With r2SCAN meta-GGA, we obtain for Sc5Ir4Cu (P4/mmm) an electrons per atom (filled shells, Sc 3d) of 1.9, a band centre from the Fermi level (filled shells, Sc 3d) of -2.71 eV, an electrons per atom (filled shells, Ir 5d) of 8.1, a band centre from the Fermi level (filled shells, Ir 5d) of -2.98 eV, an electrons per atom (filled shells, Cu 3d) of 9.7 and a band centre from the Fermi level (filled shells, Cu 3d) of -3.22 eV.

With r2SCAN meta-GGA, we obtain for rhombohedral Hf$_4$C$_3$N (R-3m) an electrons per atom (filled shells, Hf 5d) of 2.6, a band centre from the Fermi level (filled shells, Hf 5d) of -4.27 eV, an electrons per atom (filled shells, C 2p) of 3.4, a band centre from the Fermi level (filled shells, C 2p) of -3.47 eV, an electrons per atom (filled shells, N 2p) of 4.2 and a band centre from the Fermi level (filled shells, N 2p) of -5.03 eV.

With r2SCAN meta-GGA, we obtain for monoclinic ZnNiLa$_2$ (P2$_1$/m) an electrons per atom (filled shells, La 5d) of 2.5, a band centre from the Fermi level (filled shells, La 5d) of -1.60 eV, an electrons per atom (filled shells, La 4f) of 0.2, a band centre from the Fermi level (filled shells, La 4f) of -1.33 eV, an electrons per atom (filled shells, Ni 3d) of 8.8 and a band centre from the Fermi level (filled shells, Ni 3d) of -1.92 eV.

With r2SCAN meta-GGA, we obtain for orthorhombic Ag$_2$PtBa$_5$O (Cmc2$_1$) an electrons per atom (filled shells, O 2p) of 5.3 and a band centre from the Fermi level (filled shells, O 2p) of -3.62 eV.

With r2SCAN meta-GGA, we obtain for tetragonal Au$_{12}$VMg$_3$ (P4/mmm) an electrons per atom (filled shells, V 3d) of 3.8, a band centre from the Fermi level (filled shells, V 3d) of -1.20 eV, an electrons per atom (filled shells, Au 5d) of 9.8 and a band centre from the Fermi level (filled shells, Au 5d) of -4.79 eV.

Calculations on tetragonal InSc$_2$YO (P4/mmm) with r2SCAN meta-GGA yield an electrons per atom (filled shells, Y 4d) of 2.1, a band centre from the Fermi level (filled shells, Y 4d) of -2.53 eV, an electrons per atom (filled shells, Sc 3d) of 1.8, a band centre from the Fermi level (filled shells, Sc 3d) of -1.98 eV, an electrons per atom (filled shells, In 5s) of 1.2 and a band centre from the Fermi level (filled shells, In 5s) of -6.40 eV.

With r2SCAN+U, we obtain for triclinic MgMn$_5$TiP$_6$O$_{24}$ (P1) an electrons per atom (filled shells, O 2p) of 5.1 and a band centre from the valence band top (filled shells, O 2p) of -4.00 eV.

With r2SCAN meta-GGA, we obtain for LaRhIn2 (Cmcm) an electrons per atom (filled shells, La 5d) of 2.1, a band centre from the Fermi level (filled shells, La 5d) of -2.75 eV, an electrons per atom (filled shells, La 4f) of 0.2, a band centre from the Fermi level (filled shells, La 4f) of -1.88 eV, an electrons per atom (filled shells, Rh 4d) of 8.4 and a band centre from the Fermi level (filled shells, Rh 4d) of -2.50 eV.

Calculations on triclinic CoNpGe (P-1) with r2SCAN meta-GGA yield an electrons per atom (filled shells, Np 6d) of 2.6, a band centre from the Fermi level (filled shells, Np 6d) of -2.56 eV, an electrons per atom (filled shells, Np 5f) of 4.1, a band centre from the Fermi level (filled shells, Np 5f) of -0.97 eV, an electrons per atom (filled shells, Co 3d) of 7.8 and a band centre from the Fermi level (filled shells, Co 3d) of -2.22 eV.

With r2SCAN meta-GGA, we obtain for hexagonal FeTi$_6$As$_2$ (P-62m) an electrons per atom (filled shells, As 4p) of 3.9 and a band centre from the Fermi level (filled shells, As 4p) of -4.10 eV.

With r2SCAN meta-GGA, we obtain for triclinic PtGe$_{13}$Si$_{17}$P (P1) an electrons per atom (filled shells, Pt 5d) of 8.9, a band centre from the Fermi level (filled shells, Pt 5d) of -4.14 eV, an electrons per atom (filled shells, Ge 4s) of 1.3, a band centre from the Fermi level (filled shells, Ge 4s) of -9.53 eV, an electrons per atom (filled shells, Ge 4p) of 2.7 and a band centre from the Fermi level (filled shells, Ge 4p) of -3.97 eV.

With r2SCAN meta-GGA, we obtain for cubic AlCoFeNb (F-43m) an electrons per atom (filled shells, Al 3p) of 2.5 and a band centre from the Fermi level (filled shells, Al 3p) of -3.53 eV.

With r2SCAN+rVV10, we obtain for triclinic SnAg$_2$BaTeS$_3$ (P1) an electrons per atom (filled shells, Sn 5p) of 2.1, an electrons per atom (filled shells, Te 5s) of 1.8, a band centre from the valence band top (filled shells, Te 5s) of -11.53 eV, an electrons per atom (filled shells, Te 5p) of 4.7, a band centre from the valence band top (filled shells, Te 5p) of -2.94 eV and an electrons per atom (filled shells, S 3p) of 4.9.

With r2SCAN meta-GGA, we obtain for cubic Ga$_{12}$AgLa$_4$ (Im-3m) an electrons per atom (filled shells, Ga 4s) of 1.1, a band centre from the Fermi level (filled shells, Ga 4s) of -5.90 eV, an electrons per atom (filled shells, Ga 4p) of 1.9 and a band centre from the Fermi level (filled shells, Ga 4p) of -2.93 eV.

Calculations on orthorhombic AuY$_4$Ge$_8$ (Pmm2) with r2SCAN meta-GGA yield an electrons per atom (filled shells, Y 4d) of 2.1, a band centre from the Fermi level (filled shells, Y 4d) of -2.61 eV, an electrons per atom (filled shells, Au 5d) of 9.5, a band centre from the Fermi level (filled shells, Au 5d) of -5.78 eV, an electrons per atom (filled shells, Ge 4s) of 1.4 and a band centre from the Fermi level (filled shells, Ge 4s) of -8.44 eV.

Calculations on K2CO3 (P63/mmc) with r2SCAN meta-GGA yield an electrons per atom (filled shells, K 3p) of 6.0, a band centre from the valence band top (filled shells, K 3p) of -12.43 eV, an electrons per atom (filled shells, C 2p) of 1.4, a band centre from the valence band top (filled shells, C 2p) of -5.79 eV, an electrons per atom (filled shells, O 2p) of 4.8 and a band centre from the valence band top (filled shells, O 2p) of -2.88 eV.

With r2SCAN meta-GGA, we obtain for WGe2 (Pnma) an electrons per atom (filled shells, W 5d) of 5.3, a band centre from the Fermi level (filled shells, W 5d) of -2.81 eV, an electrons per atom (filled shells, Ge 4s) of 1.3, a band centre from the Fermi level (filled shells, Ge 4s) of -9.29 eV, an electrons per atom (filled shells, Ge 4p) of 2.7 and a band centre from the Fermi level (filled shells, Ge 4p) of -4.35 eV.

Calculations on monoclinic WTa$_6$ (C2/m) with r2SCAN meta-GGA yield an electrons per atom (filled shells, Ta 5d) of 4.0, a band centre from the Fermi level (filled shells, Ta 5d) of -1.82 eV, an electrons per atom (filled shells, W 5d) of 5.0 and a band centre from the Fermi level (filled shells, W 5d) of -2.01 eV.

Calculations on La4AgGeO (Cmcm) with r2SCAN meta-GGA yield an electrons per atom (filled shells, La 5d) of 2.0, a band centre from the Fermi level (filled shells, La 5d) of -1.86 eV, an electrons per atom (filled shells, La 4f) of 0.2, a band centre from the Fermi level (filled shells, La 4f) of -2.26 eV, an electrons per atom (filled shells, Ag 4d) of 9.7 and a band centre from the Fermi level (filled shells, Ag 4d) of -5.17 eV.

With r2SCAN meta-GGA, we obtain for orthorhombic IrHfSc$_2$ (Cmcm) an electrons per atom (filled shells, Sc 3d) of 1.8, a band centre from the Fermi level (filled shells, Sc 3d) of -1.77 eV, an electrons per atom (filled shells, Hf 5d) of 3.1, a band centre from the Fermi level (filled shells, Hf 5d) of -1.84 eV, an electrons per atom (filled shells, Ir 5d) of 8.0 and a band centre from the Fermi level (filled shells, Ir 5d) of -3.26 eV.

With r2SCAN meta-GGA, we obtain for tetragonal MoTi$_4$Se$_4$ (I4/m) an electrons per atom (filled shells, Ti 3d) of 3.0, a band centre from the Fermi level (filled shells, Ti 3d) of -2.26 eV, an electrons per atom (filled shells, Mo 4d) of 5.4, a band centre from the Fermi level (filled shells, Mo 4d) of -2.74 eV, an electrons per atom (filled shells, Se 4p) of 4.5 and a band centre from the Fermi level (filled shells, Se 4p) of -4.97 eV.

Calculations on Y2Ir2In (Immm) with r2SCAN meta-GGA yield an electrons per atom (filled shells, In 5p) of 2.3 and a band centre from the Fermi level (filled shells, In 5p) of -3.03 eV.

With r2SCAN meta-GGA, we obtain for K2Mg(SeO4)2·6H2O (P21/c) an electrons per atom (filled shells, K 3p) of 6.0, a band centre from the valence band top (filled shells, K 3p) of -10.64 eV, an electrons per atom (filled shells, H 1s) of 0.4, a band centre from the valence band top (filled shells, H 1s) of -6.26 eV, an electrons per atom (filled shells, Se 4p) of 1.4 and a band centre from the valence band top (filled shells, Se 4p) of -4.62 eV.

Calculations on hexagonal RhHf$_6$Sb$_2$ (P-62m) with r2SCAN meta-GGA yield an electrons per atom (filled shells, Hf 5d) of 3.1, a band centre from the Fermi level (filled shells, Hf 5d) of -2.03 eV, an electrons per atom (filled shells, Rh 4d) of 8.2, a band centre from the Fermi level (filled shells, Rh 4d) of -3.46 eV, an electrons per atom (filled shells, Sb 5s) of 1.4 and a band centre from the Fermi level (filled shells, Sb 5s) of -10.58 eV.